rev-vdW-DF2 predicts that the TS geometry for migration of atomic oxygen into the NbSi2(10-12) surface terminated by Si (1.0 O atoms per nm², between the lowest-energy site up to 2.15 Å below the surface and the lowest-energy site 2.15–4.3 Å below it) has a ν⊥(O) (lower of two modes perpendicular to the path, fixed host) of 457 cm⁻¹ and a higher of the two O vibrational frequencies perpendicular to the path (host atoms fixed) of 658 cm⁻¹.
rev-vdW-DF2 gives the transition state for diffusion of O into the Ti(0001) surface (1.9 O atoms/nm², between its most stable site on the surface and that up to 2.15 Å deep) (remark: magnetic, but relaxed without spin) a ν⊥(O) (lower of two modes perpendicular to the path, fixed host) of 298 cm⁻¹ and a higher of the two O vibrational frequencies perpendicular to the path (host atoms fixed) of 558 cm⁻¹.
rev-vdW-DF2 gives subsurface interstitial O under the Si/Ti-terminated Ti5Si3(0001) surface (the most weakly bound atom of an adsorbed layer of 4.2 O atoms/nm² (2 per cell), with the others left on the surface, most stable site 2.15 to 4.3 Å deep) (remark: run without spin, though it may be magnetic) an O vib. freq. (fixed host, min. of 3 modes) of 388 cm⁻¹, an intermediate frequency among the three frozen-host vibrational modes of the oxygen atom of 399 cm⁻¹ and a highest of the three O normal-mode frequencies in a rigid host of 401 cm⁻¹.
rev-vdW-DF2 predicts that the transition state for diffusion of O into the N-terminated ε-TaN(10-11) surface (most weakly bound O adatom at a coverage of 4.8 atoms/nm² (4 per cell), the rest remaining adsorbed, between its most stable surface site and its most stable subsurface site within 2.15 Å of the surface) (remark: the saddle leads to a state with a displaced host atom; the saddle leads to a state with another adatom moved) has a ν⊥(O) (lower of two modes perpendicular to the path, fixed host) of 468 cm⁻¹ and a higher of the two O vibrational frequencies perpendicular to the path (host atoms fixed) of 609 cm⁻¹.